Computed values

- HfO₂(1̄11) (monoclinic, hydroxylated, terminal OH 2.3/nm², bridging OH 2.3/nm²), band of the Al-O stretch of O bonded to Al and two Hf (mixed with the skeletal bend at Hf bonded to six O; one mode per cell) at the reacting site after the step O-H* + AlEt3 → O-AlEt2* + C2H6, cell area 1.3 nm²: r2SCAN+rVV10 (remark: not checked against measurements; the product may have lower forms) infrared intensity per cell for polarization perpendicular to the surface 100 km/mol
- (101) surface of α-cristobalite SiO₂ with 4.9 Q³ silanols/nm², band of the N-C stretch of CH2 bonded to C and N (mixed with the C-C stretch of CH3 bonded to C; the lower in wavenumber of 2 such; one mode per cell) at the reacting site after the step O-H* + Hf(NEtMe)4 → O-Hf(NEtMe)3* + HNEtMe, cell area 1.6 nm²: rev-vdW-DF2 (remark: not checked against measurements; the product may have lower forms) infrared intensity per cell for polarization perpendicular to the surface 61 km/mol
- β-Si3N4(0001) with 6.0 NH2 and 6.0 NH per nm², band of the bend of NH bonded to two Si (one mode per cell) at the reacting site after the step N-HfCl3* + N2H4 → N-HfCl2(NHNH2)* + HCl (earlier: HfCl4 binds at N-H and loses Cl as HCl), 1.5 nm² cell: r2SCAN+rVV10 (remark: not checked against measurements; the product may have lower forms) infrared intensity per cell for polarization perpendicular to the surface 4.2 km/mol
- bare Mo(110), band of the C-H stretch of CH3 bonded to three Mo (the 3rd highest in wavenumber of 3 such; one mode per cell) at the reacting site after the step InMe3 → InMe2* + Me*, 1.1 nm² cell: rev-vdW-DF2 (remark: not checked against measurements; the product may have lower forms) infrared intensity per cell for polarization perpendicular to the surface 0.9 km/mol